chalcopyrite ZnSnP2 [I-42d] / r²SCAN+rVV10 / formation energy per atom: -0.3 eV atom⁻¹ [experimental value: formation enthalpy -86.6 kJ/mol]